Simulation summary

CuCd$_{2}$GaTe$_{4}$ (I$\bar{4}$2m, no. 121), temp. 300 K | r2SCAN+rVV10 | frequency at 50% cumulative lattice thermal conductivity for 100 nm grains 37 cm-1 | frequency at 90% cumulative lattice thermal conductivity for 100 nm grains 94 cm-1
Na$_{2}$PtSe$_{2}$ (Cmc2$_{1}$, no. 36), temp. 300 K | DFT (r2SCAN) | median group velocity of heat-carrying phonons along the direction of highest thermal conductivity 2.4 km/s | median relaxation time τ of the heat carriers in the direction of maximum thermal conductivity 4.2 ps